Calculated properties

With HSE06 on r²SCAN geometries, we obtain for an O atom (bonded to 2 Ga and 1 Zn; 3.11 Å from the defect) at interstitial H (charge -1; as a hydroxyl; nearest metals Zn at 2.4 Å, Ga at 2.6 Å, In at 2.6 Å, In at 2.7 Å and Ga at 2.9 Å) in amorphous InGaZnO4 of low density (5.24 g/cm³) (remark: such values missed their lab check; a learned potential made the glass; metals trap two of the electrons, and in HSE06 such forms are almost never as stable as charge +1) a ¹⁷O QCC (C_Q) of 4.64 MHz.